compound  system  method  mean bond length from Sr to the ligand's sulfuryl O [Å]  mean bond length from Sr to water [Å]  number of hydrogen bonds donated to the outer waters  number of hydrogen bonds accepted from the outer waters
aqueous [Sr(SO4)(H2O)7]  capped square antiprismatic, singlet, ligand bound by 2 sulfuryl O; ligand, in any protonation state: sulfate  B3LYP-D4/C-PCM with 12 explicit outer waters  2.681  2.711  8  10